DFT results

HSE06 predicts that Li2PtH6 [Fm-3m] (-1% uniaxial strain along [110]) has a V/N of 8.2 Å³ per atom.

mBEEF predicts that Sr2NiPtO6 [P-3m1] has a formation energy from the elements of -1.84 eV atom⁻¹.